First-principles data

PET-OMat-S (machine-learned potential) run on PbCdSSe (space group Pmm2) finished: lowest zone-center optical phonon frequency (negative if imaginary) = 39.56 cm-1
DFT (PBE) run on BaMgSe2 (space group R-3m), at 2 GPa finished: lowest zone-center optical phonon frequency (negative if imaginary) = 95.79 cm-1
GFN1-xTB (tight binding) run on WS2, sheet, under an in-plane biaxial strain of +2% finished: lowest zone-center optical phonon frequency (negative if imaginary) = 300.4 cm-1
PET-OMat-S (machine-learned potential) run on Ni3Al (space group Fm-3m) finished: lowest zone-center optical phonon frequency (negative if imaginary) = 185.8 cm-1